K3NaSn3Se8 [P4/nbm] by r2SCAN => atomic volume 31.2 Å^3/atom
Pd2F5 [P-1] by r2SCAN => atomic volume 13.3 Å^3/atom
Ca8Mn3N8 [C2/m] by r2SCAN => magnetic moment per atom 0.05 μB/atom
Mn6Co5Ga [Cm] by r2SCAN => formation energy from the elements -0.18 eV/atom